Simulation summary

## BaPd (P63/mmc), (10-10) surface
r²SCAN results
E_surf: 0.55 J/m2

## monoclinic DyTiO3Cl (C2/m, no. 12)
r2SCAN+rVV10 results
E_form: -3.48 eV/atom

## HgZn7Sb16F64 (C2/m)
rev-vdW-DF2 results
average volume per atom: 14.9 Å^3/atom

## HfMo7N12 (Cm)
GGA-PBEsol results
rigidity modulus: 147 GPa
Young's modulus: 366 GPa

## (20-1) monoclinic Bi4Sb3Te surface (Pm, no. 6)
RPBE results
E_surf: 0.11 J/m2

## trigonal Li2Ir (P-3m1, no. 164)
r²SCAN results
average volume per atom: 14.5 Å^3/atom

## (001) tetragonal PtBi2 surface (I4/mmm, no. 139)
r2SCAN+rVV10 results
E_surf: 0.35 J/m2

## (11-1) monoclinic Ti4Os5Ge surface (P21/m, no. 11)
r²SCAN results
E_surf: 3.14 J/m2

## monoclinic BaSrC3 (P21/m, no. 11)
r²SCAN results
bulk modulus: 55 GPa

## monoclinic W42Tc6Si11 (Pm, no. 6)
r²SCAN results
rigidity modulus: 164 GPa
Young's modulus: 414 GPa

## (0001) hexagonal Hf15Ti4C16As4 surface (P63mc, no. 186)
r2SCAN+rVV10 results
E_surf: 1.36 J/m2

## Sc2Ti3Si4 (Pnma)
LDA results
E_form: -0.91 eV/atom

## trigonal NaSr6Ni8Ir2Zn3Si2 (P-3m1, no. 164)
r2SCAN+rVV10 results
E_form: -0.28 eV/atom

## RuVO2F6 (C2)
r2SCAN+rVV10 results
net spin moment: 0.00 Bohr magnetons per atom

## (210) cubic MnCo surface (Pm-3m, no. 221)
r²SCAN results
work function φ: 4.04 eV

## (210) monoclinic MgZn7Sc4Ti8Ta4O40 surface (P2, no. 3)
r²SCAN results
E_surf: 0.89 J/m2

## (120) orthorhombic Pb2TiO2F4 surface (Aea2, no. 41)
r²SCAN results
E_surf: 0.56 J/m2

## RhBi2 (P31m)
GGA-PBEsol results
theoretical density: 11.70 g cm⁻³
ΔE vs. competing phases: 41 meV atom⁻¹
density of states at the Fermi level: 0.52 per eV per atom
measured: RhBi2 (arsenopyrite, P21/c): density = 11.79 g/cm³ (298 K)

## orthorhombic YCdScTe4 (Imma, no. 74)
HSE results
calculated bandgap: 0.59 eV

## IrO2 (I4/m)
r²SCAN results
rigidity modulus: 45 GPa
Young's modulus: 124 GPa

## trigonal TaMoTeF15 (P-3, no. 147)
r2SCAN+rVV10 results
theoretical density: 4.40 g cm⁻³
ΔE vs. competing phases: 17 meV atom⁻¹
cohesion energy: 4.50 eV/atom

## (01-12) rhombohedral Hf3O surface (R-3c, no. 167)
r²SCAN results
E_surf: 2.22 J/m2

## orthorhombic SrSi(BO3)2 (Ibam, no. 72)
r²SCAN results
weighted surface energy of the Wulff shape: 0.40 J/m2
surface area fraction of the dominant form on the equilibrium crystal shape: 51 %
flatness of the Wulff polyhedron: 1.81
particle elongation (Gibbs–Wulff construction): 1.15
sphericity Ψ of the equilibrium particle shape: 0.79
5 nm particle formation energy: -2.846 eV/atom

## monoclinic Be2B2O5 (C2, no. 5)
HSE results
E_form: -2.56 eV/atom